DFT results

H interstitial in amorphous In-W-Zn-O (In:W:Zn = 3:1:2) (N = 155 atoms, sample 1) was studied in r2SCAN + transition-state theory (remark: a learned potential made the glass; the activation energy is too high, to judge by measurements on In-Ga-Zn oxides), where its log10 of the defect diffusion coefficient in cm²/s at 100 °C, with the Fermi level at the CBM and trapping at charge -1 equals -15.8, its log10 of the defect diffusion coefficient in cm²/s at 200 °C, with the Fermi level at the CBM and trapping at charge -1 equals -12.9, its log10 of the defect diffusion coefficient in cm²/s at 300 °C, with the Fermi level at the CBM and trapping at charge -1 equals -11.0 and its log10 of the defect diffusion coefficient in cm²/s at 400 °C, with the Fermi level at the CBM and trapping at charge -1 equals -9.7. Within one-shot HSE06 on r2SCAN+rVV10 orbitals and geometries, a Pca2_1 HfO₂ (101) slab in vacuum (8 cation layers) (peroxide-type oxygen adsorption on both sides, 1 O per side per 36 Å² cell, polar c-axis) (remark: not checked against measurements; it may have no barrier to the lower form; only metastable; the k-mesh can miss a band edge) is found to have an electron affinity from the bulk CBM at the positive polar surface of 0.74 eV.